{"compound": "Cs₃Ag₂BiBr₈ (cesium silver bismuth bromide)", "space_group": "P3̄m1, No. 164", "method": "r2SCAN+rVV10", "V/N [Å^3/atom]": 38}
{"compound": "La-Ni-Ga compound LaNi₂Ga", "space_group": "Pmmn, No. 59", "method": "r²SCAN", "V/N [Å^3/atom]": 18}
{"compound": "Hf2TiN3", "space_group": "Immm", "method": "r²SCAN", "V/N [Å^3/atom]": 11}
{"compound": "Ca-Cu-In compound Ca₄CuIn₃", "space_group": "P4/mmm, No. 123", "method": "r²SCAN", "V/N [Å^3/atom]": 27}
{"compound": "Nb-V-W compound Nb₂V₃W₆", "space_group": "C2/m, No. 12", "method": "r²SCAN", "V/N [Å^3/atom]": 16}
{"compound": "BeGeAsP", "space_group": "I212121", "method": "r²SCAN", "V/N [Å^3/atom]": 19}
{"compound": "Sr₃Co₂O₆ (strontium cobalt oxide)", "space_group": "C2/c, No. 15", "method": "r2SCAN+U", "V/N [Å^3/atom]": 13}
{"compound": "Ba₈Ta₇O₂₄ (barium tantalum oxide)", "space_group": "P3m1, No. 156", "method": "r²SCAN", "V/N [Å^3/atom]": 14}
{"compound": "PdPtBi", "space_group": "C2/m", "method": "r²SCAN", "V/N [Å^3/atom]": 20}
{"compound": "Pt-Ag-Ga compound Pt₃AgGa₂", "space_group": "P4/mmm, No. 123", "method": "r²SCAN", "V/N [Å^3/atom]": 15}
{"compound": "Rh-Zn-Ga compound Rh₃Zn₂Ga", "space_group": "Cmmm, No. 65", "method": "r²SCAN", "V/N [Å^3/atom]": 13}
{"compound": "Lu2OsB6", "space_group": "Pbam", "method": "r²SCAN", "V/N [Å^3/atom]": 10}